Simulation summary

* Cu_Al substitutional defect at the coincidence-site interface of RuAl(110) and TiN(111) with Ti termination of TiN, one solute atom per 1.64 nm², matched at 13:21 surface cells, rotated by 11.3°, TiN strained by 1.7% and -1.2%: DFT-r2SCAN (remark: not checked against measurements; an idealized interface, with no sites tried inside the TiN; the conductor would break within itself first) bulk-to-free-surface segregation energy of a substitutional solute, bulk RuAl to RuAl fracture surface (negative ⇒ segregation favoured) -0.28 eV
* Cl substituting for Al at the RuAl(110)/Si-terminated 3C-SiC(111) coincidence interface, one solute atom per 1.64 nm², matched at 13:20 surface cells, rotated by 16.1°, SiC strained by 0.8% and -1.3%: DFT-r2SCAN (remark: not checked against measurements; an idealized interface, with no sites tried inside the SiC; the host has moments that may be an artifact; includes a transfer of charge that parted faces wouldn't have) E<sub>seg</sub>^surf for solute left on SiC after separation (reference: substitutional site in bulk RuAl, negative if bound) -4.58 eV